crystal & case & theory & remark & thermodynamic energy threshold E_thr at 0 K [eV] \\
\hline
gas-phase dissociative ionization e⁻ + tmeda → (CH3)2NCH2CH2 + NMe2⁺ (rearranged) + 2 e⁻ & parent molecule: tetramethylethylenediamine & r²SCAN-D4//ωB97X-D3(BJ) & - & 8.84 \\
gas-phase dissociative ionization e⁻ + Pt(CO)2(NMe3) → Pt(CO)2 + NMe3⁺ + 2 e⁻ & - & ωB97M-V//ωB97X-D3(BJ) & not checked against measurements & 8.34 \\
the gas-phase dissociative ionization e⁻ + Co(SiH3)(CO)2 → Co(SiH3)(CO)⁺ (rearranged) + CO + 2 e⁻ & - & B2GP-PLYP-D3(BJ)//ωB97X-D3(BJ) & not checked against measurements; a ground state's spin is unsure & 8.65 \\
gas-phase dissociative ionization e⁻ + SnMe3(SMe) → SnMe3 + SMe⁺ (rearranged) + 2 e⁻ & - & ωB97M-V//ωB97X-D3(BJ) & not checked against measurements & 10.94 \\
the gas-phase ion-pair formation e⁻ + NbF5(py) → NbF5⁻ + pyridine⁺ + e⁻ & py: pyridine & B2GP-PLYP-D3(BJ)//ωB97X-D3(BJ) & not checked against measurements & 8.66 \\
the gas-phase dissociative electron attachment e⁻ + NbCl5(NMe3) → NbCl5⁻ + NMe3 & - & ωB97M-V//ωB97X-D3(BJ) & not checked against measurements & -2.45 \\
gas-phase ion-pair formation e⁻ + Cr(CO)5(CNMe) → Cr(CO)5⁺ + CNMe⁻ (as loosely held pieces) + e⁻ & CNMe: methyl isocyanide & B2GP-PLYP-D3(BJ)//ωB97X-D3(BJ) & not checked against measurements; the double hybrid and the other functionals disagree; a ground state's spin is unsure & 11.32 \\
gas-phase ion-pair formation e⁻ + Al(OH)(Me-amd)2 → Al(OH)(Me-amd)⁺ + Me-amd⁻ + e⁻ & Me-amd: N,N'-dimethylacetamidinato & PBE0-D3(BJ)//ωB97X-D3(BJ) & not checked against measurements & 8.23 \\
gas-phase dissociative electron attachment e⁻ + Pd(MeCp)(allyl) → Pd(MeCp) + allyl⁻ & - & r²SCAN-D4//ωB97X-D3(BJ) & not checked against measurements & 2.77 \\
gas-phase DEA channel SnCl3(O2CH) + e⁻ → SnCl3⁻ + O2CH & - & CCSD(T)//ωB97X-D3(BJ) & not checked against measurements & -0.29 \\
gas-phase ion-pair formation e⁻ + Hnacnac → CH3NC(CH3)CHCCH3⁺ (rearranged) + NHMe⁻ + e⁻ & parent molecule: N,N'-dimethyl-2,4-pentanediimine (enamine) & CCSD(T)//ωB97X-D3(BJ) & not checked against measurements & 9.14 \\
the gas-phase dissociative ionization e⁻ + Hf(iPr)Cl3 → HfCl3⁺ + iPr + 2 e⁻ & - & CCSD(T)//ωB97X-D3(BJ) & not checked against measurements & 10.85 \\